{"compound": "amorphous 2:1:2 indium-gallium-zinc oxide", "system": "Ga atom (neighbours O at 1.91, 1.93, 1.94 and 2.08 Å; H at 1.68 Å; nearest metal In at 2.96 Å; 1.58 Å from the defect) at an O vacancy holding one H (charge 0; as H on metal; the missing O was bonded to 2 In and 1 Ga; nearest metals Ga at 1.6 Å, In at 1.7 Å, Ga at 3.3 Å, In at 3.4 Å and Zn at 3.5 Å)", "method": "r2SCAN", "remark": "a learned potential made the glass; it may ionize in a larger cell; this form is never the stable one in HSE06", "s-orbital spin population in the atom's PAW sphere [electrons]": -0.005, "p-orbital spin population in the atom's PAW sphere [electrons]": 0.001, "d-orbital spin population in the atom's PAW sphere [electrons]": 0.010}